First-principles data

KBaAs (F-43m) was studied in LDA, where its shear modulus (VRH average) equals 11.83 GPa, its Hill-averaged Young's modulus equals 30.96 GPa, its C11 equals 47.85 GPa, its C12 equals 16.39 GPa and its C44 equals 9.77 GPa.
Ti3Ir2NiPb2Si (Amm2) was studied in SevenNet-l3i5 (machine-learned potential), where its shear modulus (VRH average) equals 21.73 GPa, its Hill-averaged Young's modulus equals 61.10 GPa, its Voigt-Reuss-Hill Poisson ratio ν_VRH equals 0.406, its longitudinal sound speed in the polycrystalline material equals 3.560 km s⁻¹, its shear sound speed (polycrystalline) equals 1.417 km s⁻¹ and its Debye temperature from elastic constants equals 183.9 K.
Ag2Te3 (No. 43) was studied in r2SCAN, where its shear modulus (VRH average) equals 9.06 GPa, its Hill-averaged Young's modulus equals 24.22 GPa, its Voigt-Reuss-Hill Poisson ratio ν_VRH equals 0.336, its longitudinal sound speed in the polycrystalline material equals 2.396 km s⁻¹, its shear sound speed (polycrystalline) equals 1.190 km s⁻¹ and its Debye temperature from elastic constants equals 126.5 K.
Within r2SCAN, Ba2SrPbTe4 (No. 10) (same cell size and shape as Ba2SrCaTe4) is found to have a shear modulus (VRH average) of 20.26 GPa, a Hill-averaged Young's modulus of 51.35 GPa, a Voigt-Reuss-Hill Poisson ratio ν_VRH of 0.267, a longitudinal sound speed in the polycrystalline material of 3.351 km s⁻¹ and a shear sound speed (polycrystalline) of 1.888 km s⁻¹.
Cu2ScInO4 (R-3m) was studied in PBEsol, where its shear modulus (VRH average) equals 41.94 GPa, its Hill-averaged Young's modulus equals 114.5 GPa, its C11 equals 196.8 GPa, its C12 equals 75.45 GPa and its C13 equals 109.6 GPa.
Within MACE-MPA-0+D3(BJ) (machine-learned potential), BiSbO4 (bismuth antimonate) (No. 36) is found to have a shear modulus (VRH average) of 72.50 GPa, a Hill-averaged Young's modulus of 180.1 GPa, a Voigt-Reuss-Hill Poisson ratio ν_VRH of 0.242, a longitudinal sound speed in the polycrystalline material of 5.116 km s⁻¹, a shear sound speed (polycrystalline) of 2.985 km s⁻¹ and a Debye temperature from elastic constants of 414.7 K.
Within MACE-MPA-0 (machine-learned potential), Li2ZnSiO4 (lithium zinc silicate) (No. 12) is found to have a shear modulus (VRH average) of 47.89 GPa, a Hill-averaged Young's modulus of 121.0 GPa, a Voigt-Reuss-Hill Poisson ratio ν_VRH of 0.263, a longitudinal sound speed in the polycrystalline material of 6.107 km s⁻¹, a shear sound speed (polycrystalline) of 3.464 km s⁻¹ and a Debye temperature from elastic constants of 553.1 K.
Ba2GaAgO4 (No. 123) was studied in PBEsol, where its shear modulus (VRH average) equals 35.77 GPa, its Hill-averaged Young's modulus equals 95.50 GPa, its C11 equals 155.2 GPa, its C12 equals 74.35 GPa and its C13 equals 63.70 GPa.
Within PET-MAD-S 1.6 (machine-learned potential), W3Ru3AgAl (Pmm2) (remark: doubtful: the cell is unstable against strain in DFT) is found to have a shear modulus (VRH average) of 86.88 GPa, a Hill-averaged Young's modulus of 229.9 GPa, a Voigt-Reuss-Hill Poisson ratio ν_VRH of 0.323, a longitudinal sound speed in the polycrystalline material of 4.927 km s⁻¹, a shear sound speed (polycrystalline) of 2.518 km s⁻¹ and a Debye temperature from elastic constants of 340.6 K.
Within MACE-MPA-0 (machine-learned potential), AgCu3Bi3 (No. 107) is found to have a shear modulus (VRH average) of 11.14 GPa, a Hill-averaged Young's modulus of 30.91 GPa, a C11 of 69.24 GPa, a C12 of 42.93 GPa, a C13 of 34.72 GPa and a C33 of 52.92 GPa.
Si2CAs4 (No. 41) was studied in PET-OMat-S (machine-learned potential), where its shear modulus (VRH average) equals 8.43 GPa, its Hill-averaged Young's modulus equals 22.59 GPa, its Voigt-Reuss-Hill Poisson ratio ν_VRH equals 0.340, its longitudinal sound speed in the polycrystalline material equals 3.110 km s⁻¹, its shear sound speed (polycrystalline) equals 1.530 km s⁻¹ and its Debye temperature from elastic constants equals 176.7 K.
V3Re2Al (No. 123) was studied in PET-OMat-S (machine-learned potential), where its shear modulus (VRH average) equals 99.68 GPa, its Hill-averaged Young's modulus equals 258.5 GPa, its C11 equals 352.9 GPa, its C12 equals 153.7 GPa, its C13 equals 157.8 GPa and its C33 equals 275.6 GPa.
Ta5CoSi2 (No. 115) (same cell size and shape as V5CoSi2) was studied in PET-OMat-S (machine-learned potential), where its shear modulus (VRH average) equals 191.7 GPa, its Hill-averaged Young's modulus equals 511.6 GPa, its C11 equals 925.7 GPa, its C12 equals 356.7 GPa, its C13 equals 303.2 GPa and its C33 equals 870.1 GPa.
Sn2Ge3C (No. 156) was studied in MACE-MPA-0 (machine-learned potential), where its shear modulus (VRH average) equals 22.85 GPa, its Hill-averaged Young's modulus equals 61.03 GPa, its C11 equals 88.59 GPa, its C12 equals 47.77 GPa, its C13 equals 41.31 GPa and its C33 equals 121.8 GPa.
Within HSE06, WMo3 (Fm-3m) (at 5 GPa) is found to have a shear modulus (VRH average) of 160.2 GPa, a Hill-averaged Young's modulus of 411.8 GPa, a C11 of 590.5 GPa, a C12 of 185.0 GPa, a C44 of 136.7 GPa and a Voigt-Reuss-Hill Poisson ratio ν_VRH of 0.286.
Within MACE-MPA-0 (machine-learned potential), USb2 (uranium diantimonide) (No. 129) is found to have a shear modulus (VRH average) of 31.03 GPa, a Hill-averaged Young's modulus of 81.99 GPa, a C11 of 121.3 GPa, a C12 of 82.76 GPa, a C13 of 41.26 GPa and a C33 of 120.8 GPa.